Computed values

We ran r2SCAN on Nb8ReWMo2 in C2/m, monoclinic (remark: doubtful: it includes the strain energy of another functional's geometry) and found that its energy of mixing from Nb4WMo and Nb4ReMo in the Cmmm structure is -1.081 meV/atom.